1. InAl2As3 in Imm2, #44, pressurized to 4 GPa: DFT (r2SCAN) maximum first-shell bond length around arsenic 2.600 angstrom, volume change -4.987 %
2. CdSb-type ZnAs: DFT (r2SCAN) maximum first-shell bond length around arsenic 2.660 angstrom
3. Al4P2AsSb in Pmm2, #25, pressurized to 1.5 GPa: DFT (r2SCAN) maximum first-shell bond length around arsenic 2.445 angstrom, volume change -1.870 %
4. GeAsSe in Pnna, #52, uniaxial [010] strain of +2.25%: r2SCAN+D3(BJ) maximum first-shell bond length around arsenic 2.471 angstrom, ⟨ε_⊥⟩ -0.635 %